DFT results

According to DFT-r2SCAN, H-decorated P_Si near the (001) Si–HfO2 interface (0.4 Å inside the Si from interface 1, where its top (001) surface meets HfO2) (remark: one site in one model; shallow levels aren't counted; the passivant doesn't stay bonded at the defect; includes a wider rearrangement of the stack) has an equilibrium charge state at EF = E_VBM of Si of 2 e and a defect charge state with the Fermi level at the Si conduction band edge of -2 e.

According to HISS, the N_Si point defect near the SiO2/Si(001) interface (1.5 Å on the Si side of interface 2, site with 2 O and 2 Si bonded neighbours) (remark: one site in one model; shallow levels aren't counted; a nearby site is lower; a lower state of another sort isn't counted; includes a wider rearrangement of the stack; its rebonding leaves an atom further out short of a bond) has an equilibrium charge state at EF = E_VBM of Si of 1 e and a defect charge state with the Fermi level at the Si conduction band edge of -1 e.

According to TASK, a silicon vacancy (V_Si) in the vicinity of the Si(001)-Si4O5N2 interface (depth 3.4 Å in Si (interface 1), site coordinated by 4 Si) (remark: one site in one model; shallow levels aren't counted; a nearby site is lower; a lower state of another sort isn't counted; a broken-symmetry spin state) has an equilibrium charge state at EF = E_VBM of Si of 0.00 e and a defect charge state with the Fermi level at the Si conduction band edge of -2 e.

At the HISS level, an N dangling bond (backed by two Si) near the interface of Si3N4 on Si(001) (distance from interface 1 into the Si: 0.6 Å) (remark: one site in one model; shallow levels aren't counted) shows an equilibrium charge state at EF = E_VBM of Si of 0.00 e and a defect charge state with the Fermi level at the Si conduction band edge of -1 e.

At the TASK level, O_i close to the Si(001)–Al2O3 boundary (interface 2, lower Si (001) face/Al2O3, 1.9 Å on the Si side, 2 Si coordination for charge 0, 2 Si coordination for charge -2) (remark: one site in one model; shallow levels aren't counted; includes a wider rearrangement of the stack; its rebonding leaves an atom further out short of a bond; its depth differs with its charge) shows an equilibrium charge state at EF = E_VBM of Si of 0.00 e and a defect charge state with the Fermi level at the Si conduction band edge of -2 e.